DFT results

We ran HISS on InAl3BAs5 (R3m) and found that its calculated min. direct gap is 0.523 eV and its harmonic average of the effective mass of holes over crystal directions is 0.264 m_0.

We ran PBE0 on a neutral Pb antisite on the Zn site in Rb4Zn2PbSn (Amm2) (32-atom cell) and found that its maximum atom-resolved spin moment is 0.146 Bohr magnetons.

We ran r2SCAN on Co substituting for Ir in SrCaIr2Si2 (P4mm) (1 in 8) and found that its lattice parameter a is 4.068 Å, its c-axis lattice parameter is 8.009 Å, its average bond length at the dopant site (4 nearest neighbors) is 2.328 Å and its relative change in volume per atom is -0.055 %.

When Ni9Al2Si (P4/mmm) is calculated with PBEsol, the density of electronic states g(E) within roughly 0.4 eV on either side of the Fermi level is 0.990 states/eV per atom.